According to r²SCAN, Li3Ni4Cu (space group Pmna) has a max. atomic moment of 0.43 Bohr magnetons, a Js of 0.17 T, an absolute spin polarisation at the Fermi level of 41 % and a ferromagnetic stabilization energy relative to the lowest competing magnetic order of 7 meV per magnetic atom. At the a photovoltaic cell's simulation (drift-diffusion, with HSE06's gap and AMSET on r2SCAN's bands) level, LiNb6Cl19 (space group Pmma) shows a PV cell efficiency (lamp illumination) of 14.7 %, a fill factor under lamp illumination of 70 %, an Isc per watt of incident lamp light of 331 mA/W and a PV cell open circuit voltage under lamp irradiation of 0.63 V. According to r²SCAN, Ag5Hg4P8Cl5 (space group C2/m) has a modulus of rigidity (G) of 21 GPa and a tensile modulus of 57 GPa. According to r2SCAN+rVV10, Mg2SnSe4 (space group Pnma) has a modulus of rigidity (G) of 24 GPa and a tensile modulus of 61 GPa. According to GGA-PBEsol, the (310) surface of TiV5 (space group C2/m) has a WF of 4.74 eV. At the r²SCAN level, Rb2KInF6 (space group Fm-3m) shows a modulus of rigidity (G) of 14 GPa and a tensile modulus of 38 GPa. At the GGA-PBEsol level, the (11-1) surface of Ni3Sn4 (space group C2/m) (spin-paired calculation) shows a WF of 4.37 eV. According to r²SCAN, the (100) surface of MnFeP2 (space group Pmc21) has a surface formation energy of 1.62 J/m². At the r²SCAN level, the (210) surface of BaPtGe (space group P213) shows a WF of 3.16 eV. At the r²SCAN level, SrAu3Si (space group P4/nmm) shows a modulus of rigidity (G) of 26 GPa and a tensile modulus of 72 GPa. At the r²SCAN level, PtCrO4 (space group I41md) shows a V/N of 10.2 Å3/atom. At the r²SCAN level, ZnO shows a magnetic moment per atom of 0.00 μ_B/atom. When ZnO (P63mc) is measured, the saturation moment per atom is 0.0045 μB (298 K, defect-induced, 480 nm sputtered oxygen-tuned film; thicker films diamagnetic, SQUID magnetometry).